When a Ga atom (bonded to 5 O; 3.29 Å from the defect) at an O vacancy holding two H (charge +2; as one H on metal and a hydroxyl; the missing O was bonded to 2 Ga and 1 Zn; nearest metals Ga at 1.7 Å, Zn at 2.0 Å, Ga at 2.5 Å, Zn at 2.9 Å and Ga at 3.1 Å) in amorphous Ga-Zn oxide (Ga:Zn = 2:1) is calculated with r2SCAN (remark: not checked against measurements; a learned potential made the glass; includes a lasting rearrangement of the glass; without the cell's charged background, about 0.2 eV higher per unit of positive charge; with the core hole its sign may differ), the Ga 1s XPS binding energy shift (initial-state approximation) referenced to the mean of all Ga sites in the defect-free film is -0.02 eV and the initial-state Ga 1s core-level shift (CLS) from the same atom's binding energy in the pristine structure is -0.12 eV.